ωB97M-V//ωB97X-D3(BJ) run on electron-induced dipolar dissociation of gaseous TaCl₄Br into Cl⁻ and TaCl₃Br⁺ (remark: not checked against measurements) finished: reaction threshold energy from thermochemistry at 0 K = 7.11 eV
PBE0-D3(BJ)//ωB97X-D3(BJ) run on the gas-phase dissociative ionization e⁻ + ZnMe(GeH3) → Zn(GeH3) + CH3⁺ + 2 e⁻ (remark: not checked against measurements) finished: reaction threshold energy from thermochemistry at 0 K = 12.87 eV
ωB97M-V//ωB97X-D3(BJ) run on gas-phase dissociative ionization e⁻ + Cu(acac)(N2) → Cu(acac)⁺ + N2 + 2 e⁻, acac: acetylacetonato (remark: not checked against measurements; the double hybrid and the other functionals disagree) finished: reaction threshold energy from thermochemistry at 0 K = 8.38 eV
CCSD(T)//ωB97X-D3(BJ) run on reaction PtCl₃(g) + e⁻ → PtCl₂⁺(g) + Cl(g) + 2e⁻ (remark: not checked against measurements) finished: reaction threshold energy from thermochemistry at 0 K = 12.42 eV
PBE0-D3(BJ)//ωB97X-D3(BJ) run on dissociative electron attachment to gas-phase IrO₂Br₂ yielding IrO₂Br⁻ + Br (remark: not checked against measurements) finished: reaction threshold energy from thermochemistry at 0 K = -1.54 eV
r²SCAN-D4//ωB97X-D3(BJ) run on the gas-phase dissociative ionization e⁻ + Sc(vinyl)Cl2 → Sc(vinyl)Cl⁺ + Cl + 2 e⁻ (remark: not checked against measurements) finished: reaction threshold energy from thermochemistry at 0 K = 11.55 eV
ωB97M-V//ωB97X-D3(BJ) run on gas-phase dissociative electron attachment e⁻ + PH(iPr) → P(iPr)⁻ + H (remark: not checked against measurements) finished: reaction threshold energy from thermochemistry at 0 K = 2.45 eV
B2GP-PLYP-D3(BJ)//ωB97X-D3(BJ) run on the gas-phase dissociative ionization e⁻ + PN → P⁺ + N + 2 e⁻, parent molecule: phosphorus mononitride (remark: not checked against measurements) finished: reaction threshold energy from thermochemistry at 0 K = 16.48 eV
ωB97M-V//ωB97X-D3(BJ) run on gas-phase dissociative ionization e⁻ + SeHPh → SeH⁺ + Ph + 2 e⁻ (remark: not checked against measurements) finished: reaction threshold energy from thermochemistry at 0 K = 12.91 eV
PBE0-D3(BJ)//ωB97X-D3(BJ) run on gas-phase ion-pair formation e⁻ + CoCp → Co⁺ + Cp⁻ + e⁻ (remark: not checked against measurements) finished: reaction threshold energy from thermochemistry at 0 K = 8.72 eV
B2GP-PLYP-D3(BJ)//ωB97X-D3(BJ) run on gas-phase dissociative electron attachment e⁻ + Ge(dmamp) → Ge + dmamp⁻, dmamp: 1-dimethylamino-2-methyl-2-propoxo (remark: not checked against measurements; an atom's spin-orbit lowering may be too small) finished: reaction threshold energy from thermochemistry at 0 K = 2.47 eV
B2GP-PLYP-D3(BJ)//ωB97X-D3(BJ) run on dissociative electron attachment to gas-phase TaOCl₂ yielding TaOCl⁻ + Cl (remark: not checked against measurements) finished: reaction threshold energy from thermochemistry at 0 K = 3.47 eV